First-principles data

Crystal, Space group, Method, Remark, E − E_pyrite [meV/atom]
SnTe2, P63/mmc, TPSS, doubtful: it includes the strain energy of another functional's geometry, 65.48